DFT results

HSE gives an O-for-N substitution in wurtzite InN (space group P6₃mc, #186) (remark: a further charge may be stable; this method missed its lab check) a max. stable charge state q of 1 e and a minimum stable charge state of 0.00 e. DD-RSH-CAM predicts that the W interstitial in wurtzite CdS (space group P6₃mc, #186) (remark: a lower state may be missing; a further charge may be stable; this method missed its lab check) has a max. stable charge state q of 3 e and a minimum stable charge state of 0.00 e. HSE gives a Ge-for-Y substitution in YAl₃N₄ (yttrium aluminum nitride) (space group Cm, #8) (chemically ordered alloy) (remark: this method missed its lab check) a max. stable charge state q of 1 e and a minimum stable charge state of 0.00 e. HSE predicts that Al on Si's site in Si2ON2 (space group Cmc21) (remark: a lower state may be missing; a charge may not be stable; a further charge may be stable; not checked against measurements) has a max. stable charge state q of 1 e. HSE gives the Ti interstitial in diamond cubic Si (remark: a lower state may be missing; a charge may not be stable; this method missed its lab check) a max. stable charge state q of 2 e. DD-RSH-CAM gives a Hf-for-As substitution in α-As₂Se₃ (site 4e (3 × Se, mean bond length 2.42 Å)) (remark: this method missed its lab check) a max. stable charge state q of 1 e. HSE predicts that the Na interstitial in monoclinic HfO₂ (remark: a lower state may be missing; the carriers may be the host's own; a further charge may be stable; this method missed its lab check) has a max. stable charge state q of 1 e and a minimum stable charge state of 0.00 e. r2SCAN+rVV10 with HSE06 band edges gives the P interstitial in γ-InSe (remark: a lower state may be missing) a max. stable charge state q of 1 e and a minimum stable charge state of -1 e.